Simulation summary

Rb3SiS3 [C2/m]
functional: r2SCAN+rVV10
average net Bader charge per Rb atom: 0.81 e
average net Bader charge per Si atom: 1.98 e
average net Bader charge per S atom: -1.47 e

Ti6WRh5 [Cmmm]
functional: r²SCAN
colour parameter L*: 81
a* value: -1
CIELAB b*: 3
CIELAB chroma: 3

LaAu2Al [Pnma, orthorhombic]
functional: r²SCAN
real part of the dielectric function at 633 nm: -3.3
dielectric loss factor ε″ at 633 nm wavelength: 19

Ba2SnS4 [Ama2, orthorhombic]
functional: r2SCAN+rVV10
electric field gradient (EFG) Vzz at tin nuclei: 3.44 ×10²¹ V/m²
EFG asymmetry parameter η at the Sn site: 0.14

CsLu2CuS4 [Cmcm, orthorhombic]
functional: r2SCAN shifted to the HSE06 gap
calculated excess of the optical onset over the energy gap: 0.34 eV
direct optical absorption onset E_onset at 10 μm⁻¹: 3.75 eV
coefficient of direct absorption for 589 nm light: 0.00 per μm
photovoltaic efficiency limit of a 0.5 μm film from direct optical transitions: 9.7 %

Ti3O3N2 [Cmcm, orthorhombic]
functional: r²SCAN
E(VB) − E(VB−1): 0.35 eV

Ti2FeRhSb2 [R3m, rhombohedral]
functional: r²SCAN
E_f: -0.64 eV atom⁻¹

Tb2AuAl6Si4 [R-3m, rhombohedral]
functional: r²SCAN
remark: metallic, and in good metals electrons carry most of the heat
Pugh's ductility index (B/G): 1.74
longitudinal speed of sound: 5.60 km s⁻¹
transverse speed of sound: 3.19 km s⁻¹
average sound velocity: 3.54 km s⁻¹
Debye temperature θD: 391 K
amorphous limit of the lattice thermal conductivity: 0.92 W m-1 K-1

Ag7Au2 [P-31m, trigonal]
functional: r²SCAN
DOS at EF with SOC: 0.26 per eV per atom

ScIrGe2 [Immm, orthorhombic]
functional: r²SCAN
Sc 3d PDOS per atom integrated over occupied states: 1.8
Sc 3d-band center vs. EF (occupied states): -2.20 eV
Ir 5d PDOS per atom integrated over occupied states: 8.1
Ir 5d-band center vs. EF (occupied states): -3.40 eV
Ge 4s PDOS per atom integrated over occupied states: 1.4
Ge 4s-band center vs. EF (occupied states): -9.26 eV

Mg3Ag13 [P4mm, tetragonal]
functional: r²SCAN
shear modulus G: 32.3 GPa
Young's modulus: 86.7 GPa
negative ratio of transverse to axial strain: 0.34
crystallographic density Dx: 8.80 g cm⁻³
bulk modulus (K): 92.0 GPa
universal anisotropy factor AU: 1.5

alpha-LiBi
functional: r²SCAN
bare conduction-electron plasma energy Ep: 8.66 eV
lowest bare plasma energy over all polarisations: 5.59 eV
lowest plasmon energy: 4.02 eV
optical transparency window width ΔE above the plasmon: 0.00 eV
plasmonic quality factor −ε1/ε2 at 633 nm: 10
absorptance averaged over the solar spectrum in the opaque limit: 17 %

Li2La2Sb2O [I4/mmm]
functional: HSE
calculated band gap Eg: 0.00 eV

CrNb2S6 [C2/m, monoclinic]
functional: r2SCAN+rVV10
remark: metallic, and in good metals electrons carry most of the heat
Pugh's ductility index (B/G): 1.78
longitudinal speed of sound: 4.20 km s⁻¹
transverse speed of sound: 2.38 km s⁻¹
average sound velocity: 2.65 km s⁻¹
Debye temperature θD: 291 K
amorphous limit of the lattice thermal conductivity: 0.68 W m-1 K-1

Ir2VAl [P4/mmm, tetragonal]
functional: r²SCAN
elastic modulus c11: 506 GPa
elastic modulus c12: 91.4 GPa
elastic modulus c13: 195 GPa
elastic modulus c33: 378 GPa
elastic modulus c44: 167 GPa
elastic modulus c66: 118 GPa

RbPbInCl6 [P-31c, trigonal]
functional: r2SCAN+rVV10
shear modulus G: 4.5 GPa
Young's modulus: 12.3 GPa
negative ratio of transverse to axial strain: 0.37
crystallographic density Dx: 3.51 g cm⁻³
bulk modulus (K): 12.1 GPa
universal anisotropy factor AU: 5.2

Ba3Sr5Ti8O24 [P4/mmm]
functional: r²SCAN
nearest-neighbour bond length d(Ti–O): 1.94 Å
nearest-neighbour bond length d(Sr–O): 2.74 Å
nearest-neighbour bond length d(Ba–O): 2.79 Å

Mn(N2H4)(SO4) [Pccn, orthorhombic]
functional: r2SCAN shifted to the HSE06 gap
real part of the refractive index for E ∥ a at 589 nm: 1.61
index of refraction along b at a wavelength of 589 nm: 1.65
nc(589 nm): 1.61

Y5Si2Bi2 [Cmce]
functional: r2SCAN+rVV10
avg. Bader vol. (Y): 17.4 Å3
avg. Bader vol. (Si): 32.5 Å3
avg. Bader vol. (Bi): 43.9 Å3

La3GeC [Pmc21, orthorhombic]
functional: r²SCAN
interband imaginary permittivity ε″ at 3 eV: 14
interband imaginary permittivity ε″ at 5 eV: 7.1

Ti2FeSb [P21/m]
functional: r²SCAN
magnitude of the Fe spin magnetic moment with spin-orbit coupling: 2.31 μ_B

orthorhombic NdCoO3
functional: r2SCAN+U
elastic modulus c44: 105 GPa
elastic modulus c55: 127 GPa
elastic modulus c66: 104 GPa

Sr2CaBr6 [P42/mnm, tetragonal]
functional: r2SCAN+rVV10
electric field gradient (EFG) Vzz at strontium nuclei: 1.64 ×10²¹ V/m²
EFG asymmetry parameter η at the Sr site: 0.68
magnitude of CQ(Sr): 12.1 MHz
highest pure quadrupole resonance frequency of strontium: 1.94 MHz
electric field gradient (EFG) Vzz at calcium nuclei: -0.57 ×10²¹ V/m²
EFG asymmetry parameter η at the Ca site: 0.47

BiMnWO6 [Cc, monoclinic]
functional: r2SCAN+U
magnetic moment: 0.44 μ_B/atom

Sr2NiCu3 [Fmmm]
functional: r²SCAN
Sr 4d projected DOS at the Fermi level (states/eV per Sr atom): 0.36
Ni 3d projected DOS at the Fermi level (states/eV per Ni atom): 0.66
Cu 3d projected DOS at the Fermi level (states/eV per Cu atom): 0.095

MgHf2Zr3 [P4/mmm]
functional: r²SCAN
ρ × λ (worst axis): 24.6 ×10⁻¹⁶ Ω m²

Ru2ZnAl3 [P4/mmm, tetragonal]
functional: r²SCAN
reflectance trough wavelength: 730 nm
dip reflectivity R_dip: 47 %

HgAu2F8 [P4/mcc, tetragonal]
functional: r²SCAN
Pugh's ductility index (B/G): 1.50
longitudinal speed of sound: 2.54 km s⁻¹
transverse speed of sound: 1.51 km s⁻¹
average sound velocity: 1.67 km s⁻¹
Debye temperature θD: 198 K
amorphous limit of the lattice thermal conductivity: 0.49 W m-1 K-1

Ba4In3Ge [Pmm2, orthorhombic]
functional: r²SCAN
nearest-neighbour bond length d(In–Ge): 2.94 Å
distance between nearest indium atoms: 2.99 Å
nearest-neighbour bond length d(Ba–Ge): 3.59 Å
nearest-neighbour bond length d(Ba–In): 3.59 Å

Pd5SnSe [P4/mmm, tetragonal]
functional: r²SCAN
electric field gradient (EFG) Vzz at tin nuclei: -2.55 ×10²¹ V/m²
EFG asymmetry parameter η at the Sn site: 0.00
electric field gradient (EFG) Vzz at selenium nuclei: 7.52 ×10²¹ V/m²
EFG asymmetry parameter η at the Se site: 0.00

RbAg(SeO4)2 [C2/m, monoclinic]
functional: r2SCAN shifted to the HSE06 gap
calculated excess of the optical onset over the energy gap: 0.05 eV
direct optical absorption onset E_onset at 10 μm⁻¹: 2.41 eV
coefficient of direct absorption for 589 nm light: 0.00 per μm
photovoltaic efficiency limit of a 0.5 μm film from direct optical transitions: 17.7 %

Tl3Pu2HfS6 [C2/m, monoclinic]
functional: r2SCAN+rVV10
V/N: 25.4 A^3/atom